Calculated properties

the reaction RuO(EtCp)* → Ru(EtCp)* + O* on Ru(0001) was studied in rev-vdW-DF2 (remark: this method missed its lab check), where its E$_{a}$ from the adsorbed reactant equals 0.16 eV.
Within RPBE//rev-vdW-DF2, the splitting of surface-bound BOC(CH$_{3}$)(CHC(CH$_{3}$)(O)) into surface-bound acac and one B adatom on the (110) face of Mo (acac: acetylacetonate) is found to have an E$_{a}$ from the adsorbed reactant of 1.13 eV.